Simulation summary

Q: What does r2SCAN with half a core hole give for an O atom (neighbours Ga at 1.97 Å (which has 5 O), In at 2.07 Å (5 O), In at 2.08 Å (5 O)) in InGaZnO4 in the amorphous phase (quenched, defect-free, sample ID 2, 1 eV broadening applied, energy calibrant: measured ZnO peak) (remark: not checked against measurements; a learned potential made the glass)?
A: The σ_peak (O K-edge absorption, 1st of 5 peaks) is 0.91 Mb, the σ_peak (O K-edge, 2nd of 5 peaks) is 0.88 Mb, the oxygen K-edge X-ray absorption cross section at peak 3 of 5 is 0.88 Mb, the peak absorption cross section σ_peak at the oxygen K edge (4th peak out of 5) is 0.76 Mb and the peak absorption cross section σ_peak at the oxygen K edge (5th peak out of 5) is 0.48 Mb.